Compound, Space group, Method, Mean interband ε″ (800–2500 nm)
Ni5Rh2Zn, Fmmm, DFT-r2SCAN, 67
La2AuN, Pnma, r2SCAN+rVV10, 27
Ti2NbGa3, Cmmm, DFT-r2SCAN, 32
TiWZn, P4/nmm, DFT-r2SCAN, 42
Sc4MgRh2Zn, R-3m, DFT-r2SCAN, 28
NbSn, Cmcm, DFT-r2SCAN, 33
LaIr2GaGe, P4/nmm, DFT-r2SCAN, 25
YPd4Au5, C2/m, DFT-r2SCAN, 38
YScIr, Pnma, DFT-r2SCAN, 30
Sc6MgZn5, Immm, DFT-r2SCAN, 14
Y4Co3Ge8, Pmm2, DFT-r2SCAN, 26
hcp Ni, P6_3/mmc, DFT-r2SCAN, 34